First-principles data

When HNMe2 adsorbed on Si(111), with one F on each top Si atom (undissociated, 0.87 molecules/nm²) is calculated with r2SCAN+rVV10 (remark: an idealized termination), the vacuum level shift upon adsorption is -1.39 eV.